According to rev-vdW-DF2, cyclo[CCH2CHCHCCHCHCH] adsorbed on Rh(100) has a shortest C–Rh bond length between adsorbate and surface of 1.99 Å and a maximum C-C bond length within the adsorbate of 1.53 Å.